PBEsol predicts that the (10-10) surface of hexagonal FeCo5 (#189) (14.8 Å film) has a nearest-neighbor distance averaged over all atoms of 2.403 angstrom, a z_max − z_min of the slab's atomic positions of 13.38 angstrom and a separation of the closest pair of atoms of 2.342 angstrom.
HSE06 gives the (11-20) surface of rhombohedral KZn4P3 (#166) (8.0 Å film) a nearest-neighbor distance averaged over all atoms of 2.472 angstrom, a z_max − z_min of the slab's atomic positions of 6.915 angstrom and a separation of the closest pair of atoms of 2.289 angstrom.
r2SCAN+D3(BJ) predicts that a 2D form of tetragonal VSiTe (#129) (1 layer) has a nearest-neighbor distance averaged over all atoms of 2.570 angstrom, a thickness between the outermost atoms of 6.369 angstrom and an a of 3.428 angstrom.
PBEsol gives a film with its surfaces parallel to the (100) planes of CrCo5 (about 7 Å thick ({110} on the underlying cubic axes), with Rh for the outermost Co) (remark: doubtful) a nearest-neighbor distance averaged over all atoms of 2.424 angstrom, a thickness between the outermost atoms of 6.237 angstrom and a distance from a substituent to the closest unsubstituted atom of the slab of 2.457 angstrom.
PBEsol gives a film with its surfaces parallel to the (100) planes of ZrMnPt2 (about 8 Å thick, with Co for the outermost Mn) a nearest-neighbor distance averaged over all atoms of 2.587 angstrom, a thickness between the outermost atoms of 5.893 angstrom and a distance from a substituent to the closest unsubstituted atom of the slab of 2.536 angstrom.
r²SCAN predicts that the (100) surface of orthorhombic Sc5Sb4Se (#71) (8.1 Å film) has a nearest-neighbor distance averaged over all atoms of 2.791 angstrom, a z_max − z_min of the slab's atomic positions of 6.682 angstrom and a separation of the closest pair of atoms of 2.657 angstrom.
r2SCAN+rVV10 gives a sheet of Na2TcI6 (R-3) (1 layer) a nearest-neighbor distance averaged over all atoms of 2.813 angstrom, a thickness between the outermost atoms of 3.232 angstrom and an a of 7.473 angstrom.
r²SCAN gives the (110) surface of monoclinic PdAg4Sn (#12) (7.6 Å film) a nearest-neighbor distance averaged over all atoms of 2.761 angstrom, a z_max − z_min of the slab's atomic positions of 6.032 angstrom and a separation of the closest pair of atoms of 2.749 angstrom.
r2SCAN+rVV10 gives a 2D form of monoclinic TiMnSe4 (#12) (1 layer) a nearest-neighbor distance averaged over all atoms of 2.502 angstrom, a thickness between the outermost atoms of 3.018 angstrom, an a of 3.532 angstrom and a b-axis lattice constant of 6.071 angstrom.
r²SCAN gives the (10-11) surface of rhombohedral Y2N (#166) (8.9 Å film) a nearest-neighbor distance averaged over all atoms of 2.369 angstrom, a z_max − z_min of the slab's atomic positions of 7.493 angstrom and a separation of the closest pair of atoms of 2.313 angstrom.
r²SCAN gives the (010) surface of orthorhombic CsCNSe (#62) (15.9 Å film) a nearest-neighbor distance averaged over all atoms of 1.835 angstrom, a z_max − z_min of the slab's atomic positions of 13.01 angstrom and a separation of the closest pair of atoms of 1.181 angstrom.
PBEsol predicts that the (11-20) surface of hexagonal UCuGe (#187) (4.1 Å film) has a nearest-neighbor distance averaged over all atoms of 2.630 angstrom, a z_max − z_min of the slab's atomic positions of 2.405 angstrom and a separation of the closest pair of atoms of 2.541 angstrom.